First-principles data

We ran DFT-r2SCAN on tetragonal CaCuP (space group I4₁md) and found that its interband contribution to ε2 at 3 eV is 12 and its interband contribution to ε2 at 5 eV is 7.3.

We ran DFT-r2SCAN on tetragonal Ti₂Pt₂Cu₂ZnAl (space group P4̄m2) and found that its interband contribution to ε2 at 0.5 eV is 9.3, its interband contribution to ε2 at 0.75 eV is 4.1, its interband contribution to ε2 at 1 eV is 25, its interband contribution to ε2 at 1.25 eV is 44, its interband contribution to ε2 at 1.5 eV is 30 and its interband contribution to ε2 at 2 eV is 20.